Simulation summary

sphalerite zinc selenide, B substituting for Zn, charge state +1 / DFT (PBEsol) / B–Se interatomic distance (4 closest Se neighbours): 2.13 Å / B–Se bond-stretching force constant (4 nearest Se neighbours): 3.9 eV/Å²